LDA predicts that a Cu-on-Pd substitution (Cu_Pd) (site 1 of 3) in Ca₆Pd₅ (C2/m) (1 in every 15 substituted) has a density of states within about 0.4 eV of the Fermi energy of 0.402 states/eV per atom.

OFR2 gives a neutral O vacancy defect (Vac_O) in OY₃Zr (Pm3̄m) (periodic cell with 40 atoms) a density of states within about 0.4 eV of the Fermi energy of 1.211 states/eV per atom.

BLYP+U predicts that NO₅V₂W (Pc) (long dopant–dopant distance) has a density of states within about 0.4 eV of the Fermi energy of 0.096 states/eV per atom, a near-E_F spin polarization of 98.86 %, a M_tot per cell of 6 Bohr magnetons and a maximum atom-resolved spin moment of 1.714 Bohr magnetons.

HSE predicts that a neutral Al vacancy defect (Vac_Al) in AlPtY₂ (P4/mmm) (periodic cell with 32 atoms) has a density of states within about 0.4 eV of the Fermi energy of 0.416 states/eV per atom.

r²SCAN predicts that a neutral Pt vacancy defect (Vac_Pt) (site 4 of 4) in MnPt₉Sc₂ (P4/mmm) (periodic cell with 24 atoms) has a density of states within about 0.4 eV of the Fermi energy of 0.653 states/eV per atom, a near-E_F spin polarization of 7.57 %, a M_tot per cell of 8.819 Bohr magnetons and a maximum atom-resolved spin moment of 4.256 Bohr magnetons.

r2SCAN+SOC gives MgPtSc (P31m) a density of states within about 0.4 eV of the Fermi energy of 0.691 states/eV per atom.

MN12-L predicts that AgBa₃Sr (Pm3̄m) has a density of states within about 0.4 eV of the Fermi energy of 1.552 states/eV per atom.

HSE predicts that a Ca-on-Mg substitution (Ca_Mg) (site 3 of 3) in Mg₅Y₃ (Cmmm) (1 in every 20 substituted) has a density of states within about 0.4 eV of the Fermi energy of 0.652 states/eV per atom.

HSE06+D3(BJ) gives a Cl-on-S substitution (Cl_S) (site 1 of 3) in Nb₂PdS₆ (C2/m) (1 in every 18 substituted) a density of states within about 0.4 eV of the Fermi energy of 0.115 states/eV per atom.

r²SCAN gives a Fe-on-Rh substitution (Fe_Rh) in ytterbium dirhodium disilicide (I4/mmm) (1 in every 10 substituted) (remark: doubtful) a density of states within about 0.4 eV of the Fermi energy of 2.276 states/eV per atom.

HSE12s gives a neutral C vacancy defect (Vac_C) (site 1 of 3) in C₃Ge₈Si₅ (Cm) (periodic cell with 48 atoms) a density of states within about 0.4 eV of the Fermi energy of 0.136 states/eV per atom.

r2SCAN+SOC predicts that a Hf-on-Ir substitution (Hf_Ir) in A15 IrNb₃ (1 in every 8 substituted) has a density of states within about 0.4 eV of the Fermi energy of 0.725 states/eV per atom.